DFT results

| Crystal | Space group | Theory | Result |
|---|---|---|---|
| Ca₂TeSe | #227 | r²SCAN+rVV10 | magnetic moment 0.00 μB/atom |
| La₂Tm₃Ru₂ | #2 | r²SCAN | density 8.83 g/cm³; energy above competing phases 24 meV/atom; states at Fermi level 0.83 per eV per atom |
| Ni₂BeSi₂ | #164 | r²SCAN | density 5.41 g/cm³; energy above competing phases -22 meV/atom; cohesive energy 4.96 eV/atom; states at Fermi level 0.21 per eV per atom |
| InPO₄(310) surface | #141 | r²SCAN | surface energy 0.80 J/m2 |
| ScZr₂N₄ | #122 | r²SCAN | volume 10.9 Å³/atom |
| SrSiAs₂ | #122 | HSE06+D3 | formation energy -0.74 eV/atom |
| Rh₅AgSn₂ | #12 | r²SCAN | formation energy -0.22 eV/atom |
| NaLiZn₂As₂ | #122 | r²SCAN | formation energy -0.50 eV/atom |